With PET-OMAD-S (machine-learned potential), we obtain for a (100)-oriented surface of tetragonal Br1 Sb1 Sr2 (space group I41/amd) (9.7 Å slab) a surface energy of 0.33 J/m². With DFT (PBEsol), we obtain for a (100)-oriented surface of tetragonal Al1 O4 Sr2 (space group I4/mmm) (9.4 Å slab) a surface energy of 1.05 J/m².